ordered Ta$_{0.5}$Nb$_{0.5}$W (space group Fm$\bar{3}$m, #225), (110) surface, d$_{slab}$ = 4.5 Å
functional: HISS
remark: doubtful: it includes the strain energy of another functional's geometry
surface energy: 3.39 J/m2

Mg2ZrO4 (space group C2/m), (010) surface, 6.6 Å film
functional: MACE-MPA-0 (machine-learned potential)
surface energy: 1.01 J/m2

Sc$_{4}$InGaN$_{2}$ (space group P$\bar{6}$m2, #187), (11$\bar{2}$0) surface, d$_{slab}$ = 4.8 Å
functional: LDA
remark: doubtful: it includes the strain energy of another functional's geometry
surface energy: 1.76 J/m2

MgBe$_{2}$Zn$_{2}$S$_{5}$ (space group R3m, #160), (11$\bar{2}$0) surface, d$_{slab}$ = 7.3 Å
functional: PBEsol
surface energy: 0.47 J/m2

Ir$_{3}$Rh (space group I4/mmm, #139), (100) surface, d$_{slab}$ = 9.5 Å
functional: PBEsol
surface energy: 3.21 J/m2

BaZn$_{2}$InSn (space group P4/nmm, #129), (100) surface, d$_{slab}$ = 4.6 Å
functional: vdW-DF-C09
remark: doubtful: it includes the strain energy of another functional's geometry
surface energy: 1.01 J/m2

AuSn$_{3}$Sb (space group P2$_{1}$/c, #14), (001) surface, d$_{slab}$ = 12.0 Å
functional: PBEsol
surface energy: 0.45 J/m2

Mn$_{2}$Co$_{4}$Ga$_{2}$C (space group I4/mmm, #139), (101) surface, d$_{slab}$ = 16.8 Å
functional: PBEsol
surface energy: 2.23 J/m2